Computed values

Task: estimate the r²SCAN result for a dilute Si dopant in orthorhombic B4 Ti3 in Immm, orthorhombic.
Answer: silicon heat of solution -0.32 eV, E_sol(Si) at the solubility limit 1.44 eV and volume change per Si solute atom 8.3 Å^3

Task: estimate the r²SCAN result for a dilute Si dopant in monoclinic C4 Ga1 V8 in C2/m, monoclinic.
Answer: silicon heat of solution -0.69 eV, E_sol(Si) at the solubility limit 0.55 eV and volume change per Si solute atom -2.2 Å^3

Q: What does r²SCAN give for a dilute Si dopant in orthorhombic C3 Ta1 Ti2 in Pnma, orthorhombic?
A: The silicon heat of solution is 2.49 eV, the E_sol(Si) at the solubility limit is 3.05 eV and the volume change per Si solute atom is 10.4 Å^3.

Task: estimate the r²SCAN result for a dilute Si solute in Hf4ZrN5 in I4/m.
Answer: silicon heat of solution 2.36 eV, E_sol(Si) at the solubility limit 3.27 eV and volume change per Si solute atom 13.9 Å^3